Simulation summary

Compound & Space group & System & Theory & Remark & Result \\
\hline
cubic WK2Br6 & Fm-3m, cubic & - & DFT (PBEsol) & doubtful & electronic density of states near the Fermi level (within about 0.4 eV) 0.757 states/eV per atom \\
Ti2NbCN2 & P3m1 & neutral Ti vacancy (next to 6 N), 24-atom cell & DFT (PBE) & - & electronic density of states near the Fermi level (within about 0.4 eV) 0.343 states/eV per atom \\
MgZrSb$_{2}$ & #166 & $\mathrm{Sn_{Sb}}$, 1 of 14 replaced & DFT (PBEsol) & - & electronic density of states near the Fermi level (within about 0.4 eV) 0.489 states/eV per atom \\
Cu$_{4}$SbAs & #99 & $\mathrm{Ge_{As}}$, 1-in-4 doping, with +2.25% equibiaxial strain parallel to (001) & DFT (PBE) & - & electronic density of states near the Fermi level (within about 0.4 eV) 0.327 states/eV per atom \\
HfZrCN & #160 & $\mathrm{O_{N}}$, x_O = 25% & DFT (PBEsol) & - & electronic density of states near the Fermi level (within about 0.4 eV) 0.246 states/eV per atom \\
NbWS$_{3}$Se & #156 & - & GFN1-xTB (tight binding) & - & electronic density of states near the Fermi level (within about 0.4 eV) 0.527 states/eV per atom \\
1T-tantalum(IV) selenide & #164 & -3% biaxial strain in the (0001) plane & DFT (r2SCAN) & - & electronic density of states near the Fermi level (within about 0.4 eV) 0.416 states/eV per atom \\
Pt2Al9 & P21/c & - & WC & - & electronic density of states near the Fermi level (within about 0.4 eV) 0.272 states/eV per atom \\
Si$_{5}$C & #119 & neutral $\mathrm{Va_{C}}$, 54-atom host supercell & GFN1-xTB (tight binding) & - & electronic density of states near the Fermi level (within about 0.4 eV) 0.186 states/eV per atom \\
Ag$_{3}$Al$_{4}$ & #139 & - & DFT (r2SCAN) & - & electronic density of states near the Fermi level (within about 0.4 eV) 0.287 states/eV per atom \\
CdPd$_{11}$Au$_{6}$In$_{6}$Sn$_{6}$ & #157 & - & LAK & - & electronic density of states near the Fermi level (within about 0.4 eV) 0.346 states/eV per atom \\
CoNiAl$_{2}$ & #123 & - & TPSS & - & electronic density of states near the Fermi level (within about 0.4 eV) 0.439 states/eV per atom; spin polarization P close to the Fermi level 18.23 %; largest local magnetic moment (spin contribution) 0.592 μB \\